{"formula": "amorphous InGaZnO4 (cooled at 3 K/ps)", "case": "O atom (bonded to 3 In and 1 Zn; 3.50 Å from the defect) at an O vacancy holding two H (charge +2; as one H on metal and a hydroxyl; the missing O was bonded to 2 In and 1 Ga; nearest metals Ga at 1.9 Å, In at 2.0 Å, In at 2.3 Å, Ga at 3.3 Å and Zn at 3.6 Å)", "xc": "HSE06 on r2SCAN geometries", "remark": "such values missed their lab check; a learned potential made the glass; the sign means little, as η is near 1", "¹⁷O quadrupolar coupling constant C_Q [MHz]": 2.77}
{"formula": "Σ13 (510)[001] symmetric tilt grain boundary in CsCl-type RuAl", "xc": "LDA + Landauer transport", "remark": "the same calculation in r2SCAN missed its lab check on pure metals' clean boundaries; its magnetic state is unsure", "RA of the spin-up channel alone [fΩ m²]": 1.21, "spin-down specific resistance [fΩ m²]": 1.21}
{"formula": "CaF2", "sg": "Fm-3m", "case": "Na on Ca's site, in its lowest form at each charge", "xc": "r2SCAN meta-GGA", "remark": "one charge would lose its carrier to a band; not checked against measurements", "(0/+) defect level above the top of the valence band [eV]": -0.23, "dε(+1/0)/dP, referenced to the VBM [meV/GPa]": -12, "linear pressure coefficient of E_CBM − ε(+1/0) [meV/GPa]": 79}
{"formula": "the gas-phase reaction ScCp2(iPr) → ScCp2 + iPr", "xc": "a collision-limit estimate on PBE0-D3(BJ)", "remark": "not checked against measurements", "log10(k∞,max/s⁻¹) at 200 °C": -2.4, "log10(k∞,max/s⁻¹) at 300 °C": 1.5, "log10(k∞,max/s⁻¹) at 400 °C": 4.3}